Simulation summary

| Formula | Space group | System | Theory | Remark | Result |
|---|---|---|---|---|---|
| CsLiMnTe2 | I-4m2, tetragonal | +0.8% biaxial strain in the (001) plane | GW (G0W0 from r2SCAN) | not the ground state | computed electronic band gap 2.96 eV |
| SrLu2S2H4 | I4/mmm, tetragonal | - | HSE | - | cell parameter a 3.739 Å; lattice constant c 18.84 Å; crystallographic density Dx 6.377 g/cm^3; mean NN distance 2.443 Å; shortest bond length from Sr to its first coordination sphere 2.406 Å; longest Sr–neighbour distance in the first coordination sphere 2.406 Å |